- Rb2TeCl4Br2 (I4/mmm), -1.6% uniaxial strain along [110]: PBEsol+D3 theoretical electronic band gap 2.3 eV